## Sn2TeSe6 (C2/m), Te on Sn's site, in the growth that favours it most
r²SCAN+rVV10 with HSE06 band edges results
remark: further charges may be stable
midgap formation energy: 0.03 eV

## LiCrSi2O6 (P21/c), (110) surface, ending in 2 O over 2 Cr, from the bulk band edges
HSE06 results
E_vac − E_CBM: 2.75 eV

## Sm₃OsO₇ (Cmcm, #63), (001) surface plane, top layer 2 O, then SmOs, from the bulk band edges
r2SCAN results
remark: 4f levels left out
E_vac − E_CBM: 4.03 eV

## Sr₂Ni(SeO₃)₃ (P1̄, #2), (001) surface plane, top layer O, then Se, O, O and O
r²SCAN+U results
local magnetic moment of the topmost Ni atoms: 1.66 μB

## AgHg₂AlTe₄ (I4̄2m, #121), vacant aluminum site, in the growth environment that most promotes this defect
r²SCAN+rVV10 with HSE06 band edges results
formation energy in the +1 charge state with the Fermi level at the valence band maximum: 1.47 eV
formation energy in the 0 charge state with the Fermi level at the valence band maximum: 1.66 eV
formation energy in the -1 charge state with the Fermi level at the valence band maximum: 1.89 eV
formation energy in the -2 charge state with the Fermi level at the valence band maximum: 2.28 eV
formation energy in the -3 charge state with the Fermi level at the valence band maximum: 3.09 eV

## KNaThF6 (P-3), (10-10) surface, ending in half a plane of Na over F
r2SCAN results
displacement of surface sodium atoms away from the middle of the slab: -0.19 Å

## ScAsS3 (Pnma), Sc on As's site, in the growth that favours it most
r²SCAN+rVV10 with HSE06 band edges results
midgap formation energy: 0.60 eV

## Li₄(O₂)₃ (Cc, #9), (110) surface plane, top layer 2 Li, then O and, on the other side, top layer LiO, then O, O and Li
r2SCAN results
average surface energy: 0.47 J m⁻²
mean surface stress (fxx + fyy)/2 (tension positive): 0.1 N/m